First-principles data

1. monoclinic ordered W0.5Mo0.5Te2 (Cm), vanadium on the W site, substituted fraction x = 1/6: rVV10 energy of substitution -0.59 eV